DFT results

According to HISS, the point defect N_S (site 1 of 3) in triclinic HfSnS₃Se (P1̄) (1 in 12) has a computed widest DOS gap near the Fermi level EF of 1.462 eV, a computed occupied-unoccupied gap of 1.462 eV, a net magnetic moment of the simulation cell (spin only) of 1 μ_B and a max. atomic spin moment ms of 0.824 μ_B.
According to r2SCAN+SOC, the point defect Au_Rh in cubic VRh₃ (Pm3̄m) (1 in 24) has a substitution energy of 0.73 eV.
At the PET-OMAD-S (machine-learned potential) level, tetragonal Ti₃RhPt₂ (P4/mmm) shows an arithmetic mean of the Voigt and Reuss shear moduli of 64.69 GPa, an E_Hill of 174.3 GPa, an elastic stiffness c11 of 287.3 GPa, an elastic stiffness c12 of 116.8 GPa, an elastic stiffness c13 of 152.3 GPa and an elastic stiffness c33 of 304.5 GPa.
At the PET-MAD-S 1.6 (machine-learned potential) level, orthorhombic TiNb₅Mo₆ (Immm) shows a lowest optical-branch frequency at the BZ center (negative for an imaginary mode) of 122.8 cm-1.